orthorhombic TaAg₂ (Immm) by LAK (remark: doubtful: it includes the strain energy of another functional's geometry) => E_form 0.60 eV per atom
Ta2WSi3C6 (P3m1) by DFT-r2SCAN => E_form -0.05 eV per atom
monoclinic Pb₂Zn₂STe₃ (C2/m) by DFT-r2SCAN => E_form -0.40 eV per atom
tetragonal CuFe₂CoNi (P4mm) by PET-OMat-S (machine-learned potential) => E_form 0.02 eV per atom
triclinic Li₂HgSiSe₃Te (P1), ordered P1 structure with 50% unlike-atom pairs by DFT-PBEsol => E_form -0.62 eV per atom
Ag2ZnS2 (P21/c) by PET-OMAD-S (machine-learned potential) => E_form -0.21 eV per atom
UFe4C4 (I4/m) by mBEEF (remark: doubtful: it includes the strain energy of another functional's geometry) => E_form 0.16 eV per atom
trigonal InBi₄Se₇ (P3̄m1) by r2SCAN+rVV10 => E_form -0.44 eV per atom